Simulation summary

AlCl3 adsorbed on Al-terminated RuAl(100) precovered with 3.1 (Cp) per nm², 1.61 nm² cell; rev-vdW-DF2 (remark: this method missed its lab check on clean surfaces; an adsorbed state may be short-lived); adsorption energy ΔE_ads (exothermic negative): -1.23 eV
gas-phase addition reaction of MoO2Cl2 with SiH4 giving MoH(O)(SiH3O)Cl2; r²SCAN-D4//ωB97X-D3(BJ) (remark: not checked against measurements); enthalpy of reaction at 298 K: -28.4 kJ/mol